1. Mn3CrP6Te2O24 (#1): r2SCAN+U magnetization M 0.00 μB per atom
2. PdTe2 (palladium ditelluride) (#12): r2SCAN+rVV10 lowest plasmon energy ħω_pl 17.23 eV
3. LaAuZn2 (Cmcm): r2SCAN principal EFG component V_zz at the Au site 25.3 ×10²¹ V/m², (V_xx − V_yy)/V_zz at the Au site 0.38
4. Ba8BiP4 (F-43m): r2SCAN+rVV10 number of electrons in occupied 3p states per P atom 5.0, P 3p-band center vs. VBM (occupied states) -1.26 eV